First-principles data

InScSe$_{2}$ (R$\bar{3}$m, #166), (11$\bar{2}$0) surface plane, thickness t = 9.6 Å
functional: hybrid DFT (HSE06)
CBM depth below vacuum: 3.24 eV

Ag$_{5}$Pt$_{4}$ (I4/mmm, #139), (100) surface plane, thickness t = 8.5 Å
functional: r²SCAN+SOC
density of states N(E) averaged over approximately E$_{F}$ ± 0.2 eV: 0.665 states/eV per atom

Ge$_{2}$WZr$_{2}$ (P4/mbm, #127), (100) surface plane, thickness t = 13.6 Å
functional: BLYP
remark: doubtful: it includes the strain energy of another functional's geometry
surface energy σ: 1.46 J/m²

Cd6ZnSTe6 (P1), Cu substituting for Cd (site 3 of 6), 1 in 12
functional: DFT (r2SCAN)
substitutional energy: 1.42 eV

BiGeLiTe$_{3}$ (P3m1, #156), (11$\bar{2}$0) surface plane, thickness t = 6.4 Å
functional: DFT (LDA)
remark: doubtful: it includes the strain energy of another functional's geometry
surface energy σ: 0.53 J/m²

AgCl$_{6}$Fr$_{2}$Sb (Fm$\bar{3}$m, #225), O$_{\mathrm{i}}^{0}$ defect, calculated in a cell of 30 atoms
functional: TM
remark: doubtful: differences from other cells or methods may come from unequal k-meshes, smearings or other settings
largest atomic spin magnetic moment: 1.328 μ_B

Al$_{5}$As$_{6}$Ga$_{3}$Sb$_{2}$ (Cm, #8)
functional: HSE12
calculated E$_{g}$: 1.32 eV

GaSb$_{3}$Zr$_{2}$ (P$\bar{4}$m2, #115)
functional: HISS
density of states N(E) averaged over approximately E$_{F}$ ± 0.4 eV: 0.262 states/eV per atom

CaMgP$_{4}$Si$_{2}$ (I$\bar{4}$, #82), (100) surface plane, thickness t = 15.8 Å
functional: DFT (r2SCAN)
E$_{vac}$ − E$_{VBM}$: 5.51 eV

Pt5NiGe3 (Amm2), (010) surface, 11.5 Å film
functional: hybrid DFT (HSE06)
work function: 5.02 eV

As$_{3}$In$_{5}$Sb$_{2}$ (C2/m, #12), H$_{\mathrm{i}}^{0}$ defect, 30 atoms per supercell, pure elements as reference
functional: DFT-PBEsol
energy of formation: 0.31 eV

rubidium magnesium chloride (P6$_{3}$/mmc, #194), V$_{\mathrm{Rb}}^{0}$ defect (site 2 of 2), calculated in a cell of 40 atoms
functional: r²SCAN+D3(BJ)-ATM
remark: doubtful: the moment doesn't fit the electron count, so bands are partly filled on this k-mesh
calculated widest gap in the density of states around E$_{F}$: 5.667 eV
calculated E$_{gap}$ (HOMO-LUMO): 0.000 eV

Ta5NbC3 (P3m1), W substituting for Ta (site 4 of 5), 1 in 20
functional: hybrid DFT (HSE06)
substitutional energy: 1.08 eV

AsW (Pnma, #62)
functional: DFT (r2SCAN)
unit cell dimension a: 6.126 Å
b lattice parameter: 3.398 Å
lattice parameter c: 6.291 Å
density ρ: 13.12 g cm⁻³
⟨d$_{NN}$⟩: 2.555 Å
mean bond length at the W site for 8-fold coordination: 2.662 Å

Au3Ag2In (P-6m2), (11-20) surface, 7.4 Å film
functional: HSE12s
density of states N(E) averaged over approximately E$_{F}$ ± 0.2 eV: 0.285 states/eV per atom

As$_{3}$Mo$_{2}$P$_{5}$W$_{2}$ (Cm, #8), Mo$_{\mathrm{W}}^{0}$ defect (next to 3 As and 4 P), 36 atoms per supercell, pure elements as reference
functional: r²SCAN+SOC
remark: doubtful: it includes the strain energy of another functional's geometry
energy of formation: -0.63 eV

Ti3GaN (P4/mbm), (100) surface, 11.3 Å film
functional: hybrid DFT (HSE06)
density of states N(E) averaged over approximately E$_{F}$ ± 0.2 eV: 0.424 states/eV per atom

Hg$_{2}$S$_{2}$SeTe$_{2}$Zn$_{3}$ (Cm, #8)
functional: hybrid DFT (HSE06)
volume: 26.3 Å3/atom

CaCr$_{3}$Ni$_{3}$P$_{6}$Sr$_{2}$ (F222, #22)
functional: TM
remark: doubtful: it includes the strain energy of another functional's geometry
E$_{f}$: -0.76 eV/atom

CoO$_{8}$Re$_{2}$ (P$\bar{3}$m1, #164), 2D form, 2L
functional: r²SCAN+rVV10
net magnetization: 0.27 μ_B/atom

Mg$_{2}$Se$_{2}$Te$_{3}$Zn$_{3}$ (R3m, #160), (11$\bar{2}$0) surface plane, thickness t = 4.3 Å
functional: DFT (LDA)
remark: doubtful: it includes the strain energy of another functional's geometry
surface energy σ: 0.41 J/m²

Mn$_{3}$Si$_{4}$ (I4/mmm, #139), (001) surface plane, thickness t = 9.2 Å
functional: MACE-MPA-0 (machine-learned potential)
surface energy σ: 1.74 J/m²

H6Cu3ZnO6Cl2 (P-3m1), neutral O vacancy, 36-atom cell
functional: GW (G0W0 from r²SCAN)
remark: doubtful
calculated widest gap in the density of states around E$_{F}$: 2.372 eV

Cr$_{2}$O$_{6}$Re (P4$_{2}$/mnm, #136), (100) surface plane, thickness t = 9.0 Å
functional: hybrid DFT (HSE06)
net magnetization: 0.67 μ_B/atom